DFT results

rev-vdW-DF2 run on hydroxylated α-quartz SiO2(0001) with 9.7 geminal Si–OH per nm², band of the symmetric Hf-Cl stretch of Cl bonded to Hf (one mode per cell) at the reacting site after the step O-H* + HfCl4 → O-HfCl3* + HCl, 1.4 nm² cell (remark: such values missed their lab check in r2SCAN+rVV10; the product may have lower forms; less sure, as it couples to atoms that were held) finished: harmonic normal-mode frequency = 351 cm^-1